- Si (silicon), nitrogen–vacancy pair moving on the silicon sublattice, path: the lowest for long-range travel, charge -1: PBEsol (remark: the same calculation in r2SCAN missed its lab check) migration volume (positive if pressure raises the barrier) 3.8 Å³, slope of the migration barrier with tensile biaxial strain in the (001) plane (minimum over orientations) -63 meV/%, slope of the migration barrier with tensile biaxial strain in the (001) plane (maximum over orientations) 14 meV/%, slope of the migration barrier with tensile strain under uniaxial stress along [110] (minimum over orientations) -155 meV/%, slope of the migration barrier with tensile strain under uniaxial stress along [110] (maximum over orientations) 168 meV/%
- cubic C (carbon) (Fd-3m, no. 227), diffusion of interstitial germanium, path: the lowest for long-range travel, charge 0: PBEsol (remark: a change of spin could lower the barrier; the same calculation in r2SCAN missed its lab check) migration volume (positive if pressure raises the barrier) 1.2 Å³, slope of the migration barrier with tensile biaxial strain in the (001) plane (minimum over orientations) -377 meV/%, slope of the migration barrier with tensile biaxial strain in the (001) plane (maximum over orientations) 227 meV/%, slope of the migration barrier with tensile strain under uniaxial stress along [110] (minimum over orientations) -347 meV/%, slope of the migration barrier with tensile strain under uniaxial stress along [110] (maximum over orientations) 288 meV/%
- 3C-silicon carbide (F-43m, no. 216), diffusion of interstitial nitrogen, path: the lowest for long-range travel, charge 0: HSE06 (remark: a rival form or path lies close; not checked against measurements) migration volume (positive if pressure raises the barrier) -3.2 Å³, slope of the migration barrier with tensile biaxial strain in the (001) plane (minimum over orientations) -67 meV/%, slope of the migration barrier with tensile biaxial strain in the (001) plane (maximum over orientations) 321 meV/%, slope of the migration barrier with tensile strain under uniaxial stress along [110] (minimum over orientations) -45 meV/%, slope of the migration barrier with tensile strain under uniaxial stress along [110] (maximum over orientations) 248 meV/%
- o-hafnia (Pca2₁, no. 29), diffusion of interstitial calcium, path: the lowest for long-range travel along one line, charge +2: r²SCAN (remark: depends on the cell's size; a rival form or path lies close; not checked against measurements) migration volume (positive if pressure raises the barrier) 5.7 Å³, slope of the migration barrier with tensile biaxial strain in the (001) plane -199 meV/%, slope of the migration barrier with tensile strain under uniaxial stress along [100] -157 meV/%